We ran SCAN+rVV10 on Co4 Mo3 Sn2 (P$\bar{3}$m1) and found that its density of states within about 0.2 eV of the Fermi energy is 0.497 states/eV per atom, its near-E$_{F}$ spin polarization is 35.01 % and its maximum site-projected spin moment is 1.620 μ_B. When C1 In1 Mn1 Ti1 (P6$_{3}$mc) is calculated with SevenNet-0 (machine-learned potential), the average volume per atom is 13 Å³/atom.